Computed values

Crystal, Symmetry, Case, Method, Remark, Theoretical band gap Eg [eV]
iron nickel selenide (FeNiSe₄), P2₁/c, -, HSE06 hybrid DFT, doubtful, 0.84
strontium palladium arsenide (Sr₂Pd₄As₃), I4̄m2, pressure: 6 GPa, DFT (PBEsol), -, 0.00
Ru-Co-Ni-Al compound RuCo₂NiAl₄, P4/mmm, (100) in-plane biaxial strain of -2.4%, HSE03, -, 0.00
Pb₇S₆Se₂Sn, P2/m, (100) in-plane biaxial strain of +3%, TM, doubtful: the gap is so narrow that the bands may be crossed or inverted, 0.06
Zn3CdGa2N2O4, P1, +1.5% uniaxial strain along [100], DD-r2SCANH, -, 2.33
Ti6CoS2, P-62m, +3.6% shear strain between [0001] and [1-100], r2SCAN meta-GGA, -, 0.00
Al₃Ga₂NP₄, R3m, -, evGW0@r2SCAN, -, 1.34
BrI₂PbTl, Pmmm, pressure: 0.5 GPa, WC, -, 0.87
yttrium rhenium platinum silicide (Y₂RePt₃Si₄), P4̄m2, (001) in-plane biaxial strain of +4.5%, v2-sregTM, -, 0.00
tantalum niobium carbide (TaNb₅C₆), R32, -, WC, -, 0.00
gallium aluminum arsenide (GaAl₂As₃), P3m1, (0001) in-plane biaxial strain of +3.6%, TPSSh, -, 1.25
LaIrAl, P-62m, -, HSE06 hybrid DFT, -, 0.00